Calculated properties

When C14 Laves phase YTc2 is calculated with r2SCAN+rVV10, the magnetization M is 0.00 μ_B/atom.
We ran r2SCAN on MgHfN2 (space group I41/amd) and found that its magnetization M is 0.00 μ_B/atom.
We ran r2SCAN+D4 on SiXe15N16H16O48F32 (space group Cm) and found that its magnetization M is 0.00 μ_B/atom.
When Zr2SnO5 (space group Pmmn) is calculated with r2SCAN, the magnetization M is 0.00 μ_B/atom.
When Pd5AuIn3 (space group P63/mcm) is calculated with r2SCAN, the magnetization M is 0.00 μ_B/atom.
When Mg8NiAl15O32 (space group R-3m) is calculated with r2SCAN (remark: the magnetic order is undecided), the magnetization M is 0.02 μ_B/atom.
We ran HSE06 on Ca2AlO3Br (space group P4/nmm) and found that its magnetization M is 0.00 μ_B/atom.
When Cd5OS4 (space group I-4) is calculated with r2SCAN+D4, the magnetization M is 0.00 μ_B/atom.
We ran r2SCANh on Ca8Ge7SiO24 (space group P-1) and found that its magnetization M is 0.00 μ_B/atom.
When Heusler LuCu2In (space group Fm-3m) is calculated with r2SCAN, the magnetization M is 0.00 μ_B/atom.
We ran r2SCAN on Fe2Co2NiAl (space group P-3m1) and found that its magnetization M is 1.65 μ_B/atom.
We ran r2SCAN on La36CrW5O72 (space group P-1) and found that its magnetization M is 0.00 μ_B/atom.